monoclinic Ti2Nb6C4AsP3 (space group No. 8) / DFT (r2SCAN) / mean distance d_avg of the 3 nearest atoms from the Nb site: 2.228 angstrom